DFT results

Crystal, System, Functional, Remark, Result
Pd on Ti's site in amorphous Ti47N33O20, mean over sites, PBEsol on r²SCAN geometries, not checked against measurements; a learned potential made the glass; other atoms move most in some hops; sites were chosen for an easy hop of the host's atom, barrier to hop into a neighbouring Ti vacancy 0.45 eV
substitutional Re on the Ti site in amorphous Ti38B25N37, mean over sites, DFT-r2SCAN, not checked against measurements; a learned potential made the glass; the electronic state varies in some hops; sites were chosen for an easy hop of the host's atom, barrier to hop into a neighbouring Ti vacancy 2.19 eV; activation energy of the vacancy hop relative to Ti's own (barrier difference less binding) 1.16 eV